DFT results

PBE+D3 gives B19 TiPd in Pmma, #51 a spin moment per Ti atom of 0.00 μB.
revTPSS predicts that Ti5Ge3 in P63/mcm, #193 has a spin moment per Ti atom of 0.00 μB.
LAK predicts that γ-TiAl has a spin moment per Ti atom of 0.61 μB.
revTPSS gives TiBr2 in P-3m1, #164 (remark: it relaxed far from the starting structure) a spin moment per Ti atom of 1.40 μB.